Calculations on Mg4SnSi [R-3m] with r2SCAN yield a vibrational free energy at 50 K of 36 meV atom⁻¹, a vibrational free energy at 100 K of 33 meV atom⁻¹, a vibrational free energy at 200 K of 18 meV atom⁻¹, a vibrational free energy at 298 K of -8 meV atom⁻¹, a vibrational free energy at 600 K of -129 meV atom⁻¹ and a vibrational free energy at 1000 K of -349 meV atom⁻¹.

Calculations on Mg2HfZrN4 [P2/m] with r2SCAN yield a vibrational free energy at 50 K of 68 meV atom⁻¹, a vibrational free energy at 100 K of 67 meV atom⁻¹, a vibrational free energy at 200 K of 60 meV atom⁻¹, a vibrational free energy at 298 K of 45 meV atom⁻¹, a vibrational free energy at 600 K of -35 meV atom⁻¹ and a vibrational free energy at 1000 K of -197 meV atom⁻¹.

Calculations on CdZnO2 [P-4m2] with r2SCAN yield a vibrational free energy at 50 K of 52 meV atom⁻¹, a vibrational free energy at 100 K of 49 meV atom⁻¹, a vibrational free energy at 200 K of 35 meV atom⁻¹, a vibrational free energy at 298 K of 13 meV atom⁻¹, a vibrational free energy at 600 K of -95 meV atom⁻¹ and a vibrational free energy at 1000 K of -294 meV atom⁻¹.

With r2SCAN+U, we obtain for AgCrF6 [P-1] a vibrational free energy at 50 K of 54 meV atom⁻¹, a vibrational free energy at 100 K of 51 meV atom⁻¹, a vibrational free energy at 200 K of 38 meV atom⁻¹, a vibrational free energy at 298 K of 17 meV atom⁻¹, a vibrational free energy at 600 K of -87 meV atom⁻¹ and a vibrational free energy at 1000 K of -281 meV atom⁻¹.

Calculations on La2RhCuAs2O2 [P-4m2] with r2SCAN yield a vibrational free energy at 50 K of 35 meV atom⁻¹, a vibrational free energy at 100 K of 31 meV atom⁻¹, a vibrational free energy at 200 K of 12 meV atom⁻¹, a vibrational free energy at 298 K of -18 meV atom⁻¹, a vibrational free energy at 600 K of -150 meV atom⁻¹ and a vibrational free energy at 1000 K of -384 meV atom⁻¹.

Calculations on Ba6Ni5O15 [R32] with r2SCAN+U yield a vibrational free energy at 50 K of 60 meV atom⁻¹, a vibrational free energy at 100 K of 57 meV atom⁻¹, a vibrational free energy at 200 K of 46 meV atom⁻¹, a vibrational free energy at 298 K of 26 meV atom⁻¹, a vibrational free energy at 600 K of -70 meV atom⁻¹ and a vibrational free energy at 1000 K of -255 meV atom⁻¹.

Calculations on MnCO3 [P2/c] with r2SCAN+U yield a vibrational free energy at 50 K of 102 meV atom⁻¹, a vibrational free energy at 100 K of 100 meV atom⁻¹, a vibrational free energy at 200 K of 92 meV atom⁻¹, a vibrational free energy at 298 K of 77 meV atom⁻¹, a vibrational free energy at 600 K of 0.0 meV atom⁻¹ and a vibrational free energy at 1000 K of -150 meV atom⁻¹.

With r2SCAN+rVV10, we obtain for Rb2Mn3S4 [Ibam] a vibrational free energy at 50 K of 32 meV atom⁻¹, a vibrational free energy at 100 K of 28 meV atom⁻¹, a vibrational free energy at 200 K of 7 meV atom⁻¹, a vibrational free energy at 298 K of -23 meV atom⁻¹, a vibrational free energy at 600 K of -160 meV atom⁻¹ and a vibrational free energy at 1000 K of -401 meV atom⁻¹.

With r2SCAN+rVV10, we obtain for BaEr2Se4 [Pnma] a vibrational free energy at 50 K of 22 meV atom⁻¹, a vibrational free energy at 100 K of 16 meV atom⁻¹, a vibrational free energy at 200 K of -10 meV atom⁻¹, a vibrational free energy at 298 K of -47 meV atom⁻¹, a vibrational free energy at 600 K of -204 meV atom⁻¹ and a vibrational free energy at 1000 K of -473 meV atom⁻¹.

With r2SCAN, we obtain for BiMg2O4 [Fd-3m] a vibrational free energy at 50 K of 61 meV atom⁻¹, a vibrational free energy at 100 K of 59 meV atom⁻¹, a vibrational free energy at 200 K of 50 meV atom⁻¹, a vibrational free energy at 298 K of 34 meV atom⁻¹, a vibrational free energy at 600 K of -54 meV atom⁻¹ and a vibrational free energy at 1000 K of -227 meV atom⁻¹.

With r2SCAN+U, we obtain for CoVO4 [C2/m] a vibrational free energy at 50 K of 84 meV atom⁻¹, a vibrational free energy at 100 K of 84 meV atom⁻¹, a vibrational free energy at 200 K of 78 meV atom⁻¹, a vibrational free energy at 298 K of 67 meV atom⁻¹, a vibrational free energy at 600 K of 0.0 meV atom⁻¹ and a vibrational free energy at 1000 K of -142 meV atom⁻¹.

With r2SCAN, we obtain for Zn2Ge3O8 [C2/m] a vibrational free energy at 50 K of 75 meV atom⁻¹, a vibrational free energy at 100 K of 74 meV atom⁻¹, a vibrational free energy at 200 K of 67 meV atom⁻¹, a vibrational free energy at 298 K of 53 meV atom⁻¹, a vibrational free energy at 600 K of -23 meV atom⁻¹ and a vibrational free energy at 1000 K of -177 meV atom⁻¹.

With r2SCAN, we obtain for BaYSi4N7 [P6_3mc] a vibrational free energy at 50 K of 93 meV atom⁻¹, a vibrational free energy at 100 K of 93 meV atom⁻¹, a vibrational free energy at 200 K of 87 meV atom⁻¹, a vibrational free energy at 298 K of 76 meV atom⁻¹, a vibrational free energy at 600 K of 11 meV atom⁻¹ and a vibrational free energy at 1000 K of -127 meV atom⁻¹.

With r2SCAN+rVV10, we obtain for CsCuO [Cmcm] a vibrational free energy at 50 K of 38 meV atom⁻¹, a vibrational free energy at 100 K of 31 meV atom⁻¹, a vibrational free energy at 200 K of 6 meV atom⁻¹, a vibrational free energy at 298 K of -28 meV atom⁻¹, a vibrational free energy at 600 K of -174 meV atom⁻¹ and a vibrational free energy at 1000 K of -425 meV atom⁻¹.

Calculations on VMoO5 [P4/n] with r2SCAN+U+rVV10 yield a vibrational free energy at 50 K of 76 meV atom⁻¹, a vibrational free energy at 100 K of 75 meV atom⁻¹, a vibrational free energy at 200 K of 66 meV atom⁻¹, a vibrational free energy at 298 K of 50 meV atom⁻¹, a vibrational free energy at 600 K of -34 meV atom⁻¹ and a vibrational free energy at 1000 K of -198 meV atom⁻¹.

With r2SCAN, we obtain for CuSeO4·H2O [P-1] a vibrational free energy at 50 K of 127 meV atom⁻¹, a vibrational free energy at 100 K of 125 meV atom⁻¹, a vibrational free energy at 200 K of 117 meV atom⁻¹, a vibrational free energy at 298 K of 102 meV atom⁻¹, a vibrational free energy at 600 K of 27 meV atom⁻¹ and a vibrational free energy at 1000 K of -120 meV atom⁻¹.